At the r2SCAN+rVV10 level, BeCN2 (P1, No. 1) shows a density-of-states mass of the electrons of 0.98 mₑ, an electron mass in the lightest direction of 0.26 mₑ, an electron mass in the heaviest direction of 2.91 mₑ, an electrons' distance to the next band at their edge of 4.69 eV, a density-of-states mass of the holes of 2.93 mₑ and a hole mass in the lightest direction of 0.69 mₑ.